DFT results

According to r2SCAN meta-GGA, FeNbTe3 [P21/m] has a shear modulus G of 15 GPa and an elastic modulus of 36 GPa.
At the phonons alone in r²SCAN, at 300 K level, hcp Mg shows an electron mean free path λ at 300 K (r2SCAN) of 26.5 nm.
According to r²SCAN's bands fitted to HSE06's (with spin-orbit coupling), rhombohedral In2Mg3Se6 [R3] has an Eg of the adopted band structure in HSE06 with spin-orbit interaction of 1.96 eV.
According to r2SCAN meta-GGA, chalcopyrite GaAgS2 has a logarithmic average frequency of the Eliashberg function α²F(ω) from r2SCAN with 0.1 doped holes per atom of 12.1 meV.
At the r2SCAN meta-GGA level, trigonal AlGaN2 [P3m1] shows a r2SCAN electron-phonon coupling constant λ at a doping of 0.1 holes per atom of 0.23, a logarithmic average frequency of the Eliashberg function α²F(ω) from r2SCAN with 0.1 doped holes per atom of 35.4 meV, a superconducting critical temperature Tc at a hole doping of 0.1 per atom (anisotropic theory, r2SCAN) of 0.0 K and a r2SCAN-calculated critical temperature for superconductivity at a hole doping level of 0.1 per atom of 0.0 K.
At the HSE06 hybrid DFT level, rhombohedral Cr3Mg2YS8 [R-3m] shows a highest zone-centre vibrational wavenumber from HSE06, excluding the LO shift of 376 1/cm, an integrated molar absorption coefficient of the strongest IR line at the HSE06 level of 1328 km/mol per formula unit, a total IR intensity per unit volume (HSE06) of 19.47 km/mol per Å³ and a strongest IR line intensity normalized to the sum of all IR intensities, calculated with HSE06 of 24 %.
According to r2SCAN meta-GGA, tetragonal Ga2Co5Mn [I4/mmm] has a density of 8.75 g/cm^3, a signed distance to the hull of all other phases (positive above) of 28 meV per atom, a cohesive energy of 4.19 eV per atom and a total DOS at the Fermi energy of 0.27 per eV per atom.
At the r2SCAN meta-GGA level, monoclinic Tl2Te3 [C2/c] shows a density of 7.56 g/cm^3, a signed distance to the hull of all other phases (positive above) of -6 meV per atom and a cohesive energy of 2.43 eV per atom. In the lab, Tl2Te3 (monoclinic, Cc) shows a density of 7.988 g/cm³ (X-ray density, X-ray diffraction).